| crystal | system | theory | remark | result |
|---|---|---|---|---|
| monoclinic ZrO2 | technetium substituting for zirconium, charge +1, spin 1, about C1 symmetry, nucleus: Tc with 7 O at 1.92 to 2.17 Å, part of the defect and with the most spin | DD-PBE0 on HSE06 geometries | not checked against measurements | ⁹⁹Tc nuclear quadrupole coupling constant (NQCC), eQV_zz/h -27.7 MHz |
| bixbyite In2O3 | technetium substituting for indium, charge +2, spin 1, on the In site with 6 O at a mean 2.19 Å, about C2 symmetry, nucleus: Tc with 6 O at 1.90 to 2.13 Å, part of the defect and with the most spin | hybrid DFT (HSE06) | not checked against measurements | ⁹⁹Tc nuclear quadrupole coupling constant (NQCC), eQV_zz/h 41.3 MHz; quadrupole asymmetry parameter 0.05 |